Q: What does PW91 give for In$_2$Ga$_3$As$_5$ [R3m, #160] (+3% equibiaxial strain in (0001), other strain components zero)?
A: The E(ε) − E(0) is 18.21 meV/atom and the avg. in-plane stress (+ = tension) is 3.431 GPa.

Q: What does TPSS give for GaAlNP [Pmm2, #25] (uniaxial [100] strain of +0.5%) (remark: doubtful: it includes the strain energy of another functional's geometry)?
A: The E(ε) − E(0) is 0.491 meV/atom.

Task: estimate the DFT (PBEsol) result for In$_3$GaSe$_4$ [I422, #97] (+2.4% equibiaxial strain in (110), other strain components zero).
Answer: E(ε) − E(0) 6.618 meV/atom and avg. in-plane stress (+ = tension) 1.708 GPa

Q: What does PBE+SOC give for Mg$_7$La [P4/mmm, #123] (-1% equibiaxial strain in (001)) (remark: doubtful: it includes the strain energy of another functional's geometry)?
A: The E(ε) − E(0) is 2.083 meV/atom.

Q: What does SevenNet-l3i5 (machine-learned potential) give for LaYTa$_2$O$_8$ [P2, #3] (+1.6% equibiaxial strain in (001))?
A: The E(ε) − E(0) is 3.939 meV/atom and the avg. in-plane stress (+ = tension) is 2.850 GPa.

Q: What does GFN1-xTB (tight binding) give for InAlPAs [P3m1, #156] (-0.8% equibiaxial strain in (0001))?
A: The E(ε) − E(0) is 1.138 meV/atom and the avg. in-plane stress (+ = tension) is -0.998 GPa.

Q: What does MACE-MPA-0 (machine-learned potential) give for TiV$_2$W$_3$N$_6$ [Imm2, #44] (ε = +3% along [001], all other strain components zero)?
A: The E(ε) − E(0) is 14.37 meV/atom and the tension-positive uniaxial stress is 15.02 GPa.

Task: estimate the DFT (PBEsol) result for GaInPSb [R3m] (+0.8% uniaxial strain along [0001]).
Answer: E(ε) − E(0) 0.523 meV/atom and tension-positive uniaxial stress 0.822 GPa

Task: estimate the SevenNet-l3i5 (machine-learned potential) result for Mg$_3$Zn$_2$O$_5$ [R-3m, #166] (uniaxial [1-100] strain of -3%).
Answer: E(ε) − E(0) 6.328 meV/atom and tension-positive uniaxial stress -6.931 GPa

Q: What does PET-MAD-S 1.6 (machine-learned potential) give for HfZr$_2$NbO$_8$ [Pmm2, #25] (ε = +3% along [100], all other strain components zero)?
A: The E(ε) − E(0) is 11.54 meV/atom and the tension-positive uniaxial stress is 10.75 GPa.

Q: What does MACE-MPA-0 (machine-learned potential) give for SrGa$_2$As$_2$ [P2$_1$/c, #14] (-3% equibiaxial strain in (001))?
A: The E(ε) − E(0) is 8.072 meV/atom and the avg. in-plane stress (+ = tension) is -1.726 GPa.

Q: What does rigid-ion Morse (force field) give for Sn$_2$GeSiO$_8$ [Cmm2, #35] (+3% equibiaxial strain in (010))?
A: The E(ε) − E(0) is 29.55 meV/atom and the avg. in-plane stress (+ = tension) is 14.35 GPa.

Q: What does PET-MAD-S 1.6 (machine-learned potential) give for PtNi$_3$GeSi$_3$ [Pm, #6] (+4.5% equibiaxial strain in (010), other strain components zero)?
A: The E(ε) − E(0) is 53.11 meV/atom and the avg. in-plane stress (+ = tension) is 13.28 GPa.

Q: What does DFT (r2SCAN) give for Rh₃NdC [Pm-3m] ((001) in-plane biaxial strain of +0.75%)?
A: The E(ε) − E(0) is 1.319 meV/atom and the avg. in-plane stress (+ = tension) is 2.042 GPa.

Task: estimate the PET-OMAD-S+D3(BJ) (machine-learned potential) result for ZrPtS4 [P2/m] (-4.5% biaxial strain in the (100) plane).
Answer: E(ε) − E(0) 33.80 meV/atom and avg. in-plane stress (+ = tension) -6.901 GPa

Task: estimate the PET-OMAD-S (machine-learned potential) result for PdPtGeSi [Pm, #6] (+2% equibiaxial strain in (001), other strain components zero).
Answer: E(ε) − E(0) 13.03 meV/atom and avg. in-plane stress (+ = tension) 6.449 GPa